Compound & Space group & Case & Method & Remark & Result \\
\hline
WBa3S6 & Fm-3m & - & revPBE & doubtful: it includes the strain energy of another functional's geometry & ΔE_f -1.18 eV per atom \\
ordered Ge0.5Si0.5O2 & P21 & +1.6% (001) biaxial strain & PBEsol & - & volume 15.2 Å³/atom \\